{"compound": "silane (SiH4)", "space_group": "I-43m", "method": "HSE06+D3", "density [g/cm^3]": 0.759, "nearest-neighbor distance averaged over all atoms [Å]": 1.481, "shortest H–neighbor distance in the first coordination shell [Å]": 1.481, "maximum distance from H to its first-shell neighbors [Å]": 1.481}